crystal & space group & method & formation energy [eV per atom] \\
\hline
MnO$_8$V$_2$Zr & P2 & r2SCAN+U & -2.66 \\
AlBiBr$_6$ & P$\bar{1}$ & r2SCAN+rVV10 & -1.03 \\
KTiSb & P4/nmm & r2SCAN+rVV10 & -0.53 \\
AgO$_8$P$_2$Zn$_2$ & Pmna & r2SCAN & -1.80 \\